{"compound": "Ba7SnTa16O48", "space_group": "P-31m, No. 162", "method": "r2SCANh", "mass density [g/cc]": 7.10, "E_compound − E_competing phases [meV/atom]": 30}
{"compound": "cotunnite-type SnCl2", "space_group": "Pnma, No. 62", "expt.": "density 3.9 g/cm³ (298 K), cohesive energy 217 kcal/mol (298 K)", "method": "r2SCAN+rVV10", "mass density [g/cc]": 4.01, "E_compound − E_competing phases [meV/atom]": -238, "cohesive energy (E_coh) [eV per atom]": 3.22}
{"compound": "Gd12Al20O47S", "space_group": "P1", "method": "DFT (r2SCAN)", "mass density [g/cc]": 5.91, "E_compound − E_competing phases [meV/atom]": 35, "cohesive energy (E_coh) [eV per atom]": 6.66}
{"compound": "NaSCN", "space_group": "Pnma, No. 62", "expt.": "density 1.73 g/cm³", "method": "DFT (r2SCAN)", "mass density [g/cc]": 1.79, "E_compound − E_competing phases [meV/atom]": 60, "cohesive energy (E_coh) [eV per atom]": 4.56}
{"compound": "Ag3Al", "space_group": "P4/nmm", "expt.": "Ag3Al (Mn type (cP20), P4332): density 8.7 g/cm³", "method": "DFT (r2SCAN)", "mass density [g/cc]": 8.61, "E_compound − E_competing phases [meV/atom]": 66, "cohesive energy (E_coh) [eV per atom]": 3.05, "DOS at the Fermi level [per eV per atom]": 0.29}
{"compound": "Mg15RuSi16O48", "space_group": "Cm, No. 8", "method": "DFT (r2SCAN)", "mass density [g/cc]": 4.25, "E_compound − E_competing phases [meV/atom]": 275, "cohesive energy (E_coh) [eV per atom]": 5.78}
{"compound": "Sr7Mg16RhP16", "space_group": "Cm, No. 8", "method": "DFT-PBEsol", "mass density [g/cc]": 2.95, "E_compound − E_competing phases [meV/atom]": 98, "DOS at the Fermi level [per eV per atom]": 0.21}
{"compound": "LiHf20Ag3Sn12", "space_group": "P-31m, No. 162", "method": "DFT (r2SCAN)", "mass density [g/cc]": 11.78, "E_compound − E_competing phases [meV/atom]": 46, "cohesive energy (E_coh) [eV per atom]": 5.28, "DOS at the Fermi level [per eV per atom]": 0.61}
{"compound": "Tm2Cu2Pb", "space_group": "Cmmm, No. 65", "method": "DFT (r2SCAN)", "mass density [g/cc]": 10.72, "E_compound − E_competing phases [meV/atom]": 12, "DOS at the Fermi level [per eV per atom]": 0.62}
{"compound": "Tl2HgSnTe4", "space_group": "I-42m", "method": "r2SCAN+rVV10", "mass density [g/cc]": 7.90, "E_compound − E_competing phases [meV/atom]": -17, "cohesive energy (E_coh) [eV per atom]": 2.66}
{"compound": "Nb3Ni", "space_group": "Pm-3n", "method": "DFT (r2SCAN)", "mass density [g/cc]": 8.60, "E_compound − E_competing phases [meV/atom]": 59, "cohesive energy (E_coh) [eV per atom]": 6.05, "DOS at the Fermi level [per eV per atom]": 0.95}
{"compound": "ScIrO3", "space_group": "Pnma, No. 62", "method": "DFT (r2SCAN)", "mass density [g/cc]": 9.01, "E_compound − E_competing phases [meV/atom]": 164, "cohesive energy (E_coh) [eV per atom]": 6.13}
{"compound": "CoSO4·H2O", "space_group": "C2/c", "expt.": "density 3.13 g/cm³ (given as specific gravity)", "method": "r2SCAN+U", "mass density [g/cc]": 3.24, "E_compound − E_competing phases [meV/atom]": -24}
{"compound": "AgZnGaS3", "space_group": "C222_1, No. 20", "method": "DFT (r2SCAN)", "mass density [g/cc]": 4.51, "E_compound − E_competing phases [meV/atom]": 15, "cohesive energy (E_coh) [eV per atom]": 3.39}
{"compound": "Bi2HgSe4", "space_group": "C2/m, No. 12", "method": "r2SCAN+rVV10", "mass density [g/cc]": 7.81, "E_compound − E_competing phases [meV/atom]": -6, "cohesive energy (E_coh) [eV per atom]": 2.77}
{"compound": "MgTa2O6", "space_group": "P4_2/mnm, No. 136", "method": "r2SCAN+rVV10", "mass density [g/cc]": 7.87, "E_compound − E_competing phases [meV/atom]": 7, "cohesive energy (E_coh) [eV per atom]": 7.13}
{"compound": "Al2SiTe", "space_group": "I-42d, No. 122", "method": "r2SCAN+rVV10", "mass density [g/cc]": 3.32, "E_compound − E_competing phases [meV/atom]": 42, "cohesive energy (E_coh) [eV per atom]": 3.88}
{"compound": "Rh4Ga3Si", "space_group": "R3, No. 146", "method": "DFT (r2SCAN)", "mass density [g/cc]": 9.78, "E_compound − E_competing phases [meV/atom]": 52, "cohesive energy (E_coh) [eV per atom]": 5.07, "DOS at the Fermi level [per eV per atom]": 0.52}
{"compound": "B20 PtAl", "space_group": "P2_13, No. 198", "expt.": "density 12.8 g/cm³ (X-ray)", "method": "DFT (LDA)", "mass density [g/cc]": 13.06, "E_compound − E_competing phases [meV/atom]": -90, "DOS at the Fermi level [per eV per atom]": 0.15}
{"compound": "CsCl-type ScZn", "method": "DFT (r2SCAN)", "mass density [g/cc]": 4.96, "E_compound − E_competing phases [meV/atom]": -56, "cohesive energy (E_coh) [eV per atom]": 3.15, "DOS at the Fermi level [per eV per atom]": 0.75}
{"compound": "NbRhGe", "space_group": "Pnma, No. 62", "method": "DFT (r2SCAN)", "mass density [g/cc]": 9.65, "E_compound − E_competing phases [meV/atom]": -109, "cohesive energy (E_coh) [eV per atom]": 5.91, "DOS at the Fermi level [per eV per atom]": 0.20}
{"compound": "DyHf4N6", "space_group": "C2/m, No. 12", "method": "DFT (r2SCAN)", "mass density [g/cc]": 11.18, "E_compound − E_competing phases [meV/atom]": 129, "DOS at the Fermi level [per eV per atom]": 0.16}
{"compound": "VFe4Co", "space_group": "P4/mmm, No. 123", "method": "DFT (r2SCAN)", "mass density [g/cc]": 7.80, "E_compound − E_competing phases [meV/atom]": 20, "cohesive energy (E_coh) [eV per atom]": 4.80, "DOS at the Fermi level [per eV per atom]": 0.50}
{"compound": "ZnInAsSe", "space_group": "Pmn2_1, No. 31", "method": "r2SCAN+rVV10", "mass density [g/cc]": 5.49, "E_compound − E_competing phases [meV/atom]": 32, "cohesive energy (E_coh) [eV per atom]": 3.09}
{"compound": "In4Se3S", "space_group": "P63/mmc", "method": "r2SCAN+rVV10", "mass density [g/cc]": 5.25, "E_compound − E_competing phases [meV/atom]": 6, "cohesive energy (E_coh) [eV per atom]": 3.38}
{"compound": "Tb4Ag4Ga2Al6H", "space_group": "P2", "system": "no spin", "method": "DFT (r2SCAN)", "mass density [g/cc]": 7.15, "DOS at the Fermi level [per eV per atom]": 0.312}
{"compound": "ZrB6", "space_group": "Pm-3m, No. 221", "method": "DFT (r2SCAN)", "mass density [g/cc]": 3.86, "cohesive energy (E_coh) [eV per atom]": 6.19}
{"compound": "Zn5Se4S", "space_group": "R3m, No. 160", "method": "r2SCAN+rVV10", "mass density [g/cc]": 5.14, "E_compound − E_competing phases [meV/atom]": 8, "cohesive energy (E_coh) [eV per atom]": 3.08}
{"compound": "Ag3SbS3", "space_group": "P2_12_12_1, No. 19", "expt.": "Ag3SbS3 (pyrargyrite, R3c): density 5.85 g/cm³ (pure mineral)", "method": "DFT (r2SCAN)", "mass density [g/cc]": 5.41, "E_compound − E_competing phases [meV/atom]": 15, "cohesive energy (E_coh) [eV per atom]": 3.06}
{"compound": "Ti5Sn5O14", "space_group": "P1, No. 1", "method": "DFT-PBEsol", "mass density [g/cc]": 5.36, "E_compound − E_competing phases [meV/atom]": 155}
{"compound": "YPt3Al2", "space_group": "Imma", "method": "DFT (r2SCAN)", "mass density [g/cc]": 11.59, "E_compound − E_competing phases [meV/atom]": 76, "cohesive energy (E_coh) [eV per atom]": 5.91, "DOS at the Fermi level [per eV per atom]": 0.30}
{"compound": "PaZrCo", "space_group": "Fddd, No. 70", "method": "DFT (r2SCAN)", "mass density [g/cc]": 11.12, "E_compound − E_competing phases [meV/atom]": 47, "cohesive energy (E_coh) [eV per atom]": 5.78, "DOS at the Fermi level [per eV per atom]": 1.24}